First-principles data

r2SCAN+rVV10 gives discandium trisulfide in Fddd an incompressibility of 64 GPa.
r2SCAN meta-GGA predicts that the (3-2-12) face of AlRu7Ti6 in R-3 has a surface energy γ of 2.8 J/m².
r2SCAN meta-GGA gives the (112) face of Ga4V2Hf in I4/mmm a work function of 4.5 eV.
r2SCAN meta-GGA predicts that the (001) face of HfSr2GeO6 in I4/m (remark: from the mean of two faces 2.0 eV apart; about 1.9 eV more on a face of like energy) has a semilocal EA of -0.10 eV and an IE (semilocal DFT) of 5.15 eV.
HSE06 hybrid DFT gives Al2ZnAs2Te in Pca21 a N_v*K* for holes (HSE06) of 0.8, a smallest principal hole effective mass (HSE06) of 0.48 m_e, a largest principal hole effective mass (HSE06) of 1.04 m_e, a min[E_VB1(k) − E_VB2(k)] for the top two valence bands near the VBM (HSE06) of 0.06 eV, an assured N_v*K* for holes (HSE06) of 0.8 and an assured HSE06 hole DOS effective mass of 0.53 m_e.
r2SCAN meta-GGA predicts that CaThPd6B in R3m has a volume of 17 Å³ per atom.
r2SCAN meta-GGA gives ZnRa2TeO6 in Fm-3m a magnetic moment per atom of 0.0 μB/atom.
r2SCAN meta-GGA gives the (210) face of AlNiSc in Pnma (spin-paired calculation) a surface energy γ of 1.6 J/m².
r2SCAN+rVV10 predicts that In5LiSe4S4 in P-42m has an E_f of -0.8 eV atom⁻¹.
r2SCAN meta-GGA gives Co3FeB2 in Fmm2 a volume of 9 Å³ per atom.
r2SCAN meta-GGA gives Bi16GeSi11O49 in P1 a self-trapping energy of the hole polaron of 1.49 eV and an energy of the self-trapped hole level above the valence band maximum of 3.05 eV.
r2SCAN meta-GGA predicts that magnesium ditantalate in P321 has a modulus of rigidity of 77 GPa and a Young's modulus of 198 GPa.